Within r²SCAN, Hf6NiAl2 in P-62m, no. 189 is found to have a theoretical density of 11.22 g cm⁻³, a signed distance to the hull of all other phases (positive above) of -25 meV atom⁻¹, a cohesive energy per atom of 5.92 eV/atom and a Fermi-level density of states of 0.80 per eV per atom.
BaLaCuSe3 in Pnma, no. 62 was studied in r²SCAN+rVV10, where its theoretical density equals 5.79 g cm⁻³, its signed distance to the hull of all other phases (positive above) equals -43 meV atom⁻¹ and its cohesive energy per atom equals 4.99 eV/atom.